compound, symmetry, case, functional, remark, result
TaW3S5Te3, Pm, "P substituting for S (site 2 of 5), 1 in 10", r2SCAN+rVV10, -, lattice constant a 5.749 Å; b-axis length 3.339 Å; unit cell dimension c 13.31 Å; average of the 3 shortest interatomic distances from the doping site 2.418 Å; change in cell volume per atom 0.332 %
Ag₄Sn, No. 87, -, r2SCAN+D3(BJ)+SOC, doubtful: it includes the strain energy of another functional's geometry, ΔE_f 0.0 eV atom⁻¹
Ra₂PdO₃ (001), No. 71, d_slab = 13.5 Å, hybrid DFT (HSE06), -, calculated smallest direct gap 2.058 eV
MgGa₂Al₂ (100), No. 139, d_slab = 10.3 Å, r2SCAN+SOC, doubtful, density of electronic states g(E) within roughly 0.2 eV on either side of the Fermi level 0.352 states/eV per atom